{"compound": "BaTlSiH", "space_group": "P3m1", "method": "PBEsol", "volume [Å³/atom]": 23.0}
{"compound": "KTlCr2F6", "space_group": "Fm-3m", "system": "Cd substituting for Tl, 1 in 4", "method": "PBEsol", "net spin moment of the cell [μB]": 31, "largest spin moment on one atom [μB]": 3.106}
{"compound": "NiIn2", "space_group": "I4/mcm", "system": "Pt-on-Ni substitution, 1 out of 8", "method": "PBEsol", "density of states within about 0.4 eV of the Fermi level [states/eV per atom]": 0.479}
{"compound": "(0001) Ni3Sn-type lanthanum trialuminide surface", "system": "9.2 Å thick layer", "method": "r²SCAN+D3(BJ)", "computed band gap [eV]": 0.00}
{"compound": "willemite-II silicon nitride", "space_group": "I-43d", "system": "neutral missing N atom, 28-atom cell, N-rich growth conditions", "method": "MACE-MPA-0+D3(BJ) (machine-learned potential)", "formation energy [eV]": 4.63}
{"compound": "VAl3O6", "space_group": "R3", "system": "neutral missing vanadium atom, 40 atoms per supercell", "method": "PBE", "net spin moment of the cell [μB]": 2.999, "largest spin moment on one atom [μB]": 0.987}
{"compound": "VSnSe4", "space_group": "C2/m", "method": "PBE+D3(BJ)", "density of states within about 0.2 eV of the Fermi level [states/eV per atom]": 0.588, "spin polarisation near the Fermi level [%]": 40.76, "largest spin moment on one atom [μB]": 0.941}
{"compound": "rhombohedral tungsten disulphide", "system": "atomically thin sheet, 2 monolayers", "method": "SCAN", "hole mass (harmonic mean over directions) [m_e]": 0.945}
{"compound": "GaAlN2", "space_group": "R-3m", "system": "neutral Al vacancy, 32-atom cell, from the pure elements", "method": "r2SCAN", "remark": "doubtful: it includes the strain energy of another functional's geometry", "formation energy [eV]": 7.90}
{"compound": "Hf2CN", "space_group": "R-3m", "system": "P substituting for C, 12.5% P", "method": "r2SCAN", "density of states within about 0.4 eV of the Fermi level [states/eV per atom]": 0.224}
{"compound": "CSi5", "space_group": "C2/m", "system": "P-on-C substitution, 1 out of 6", "method": "GFN1-xTB (tight binding)", "density of states within about 0.4 eV of the Fermi level [states/eV per atom]": 0.184}
{"compound": "Ag2PdP2O7", "space_group": "C2/c", "system": "F-on-O substitution (site 2 of 4), 1 out of 14", "method": "PBE", "remark": "doubtful", "net spin moment of the cell [μB]": 1, "largest spin moment on one atom [μB]": 0.337}
{"compound": "(110) B3 aluminium phosphide surface", "system": "17.4 Å thick layer", "method": "HSE03", "computed smallest direct gap [eV]": 2.099, "lab value": "bulk AlP (zincblende, F-43m): smallest direct gap = 3.62 eV (298 K)"}
{"compound": "TiNiSi", "space_group": "P4/nmm", "system": "(001) surface, 18.6 Å film", "method": "PBE", "work function [eV]": 3.47}
{"compound": "HfZr6C2N5", "space_group": "P1", "system": "neutral missing N atom (site 5 of 5), 28 atoms per supercell", "method": "PBE", "density of states within about 0.4 eV of the Fermi level [states/eV per atom]": 0.285}
{"compound": "Ta2O5", "space_group": "Cmmm", "system": "(010) surface, 19.7 Å film", "method": "PBE", "electron affinity [eV]": 4.64, "lab value": "Ta2O5 (phase not stated): electron affinity = 3.3 eV"}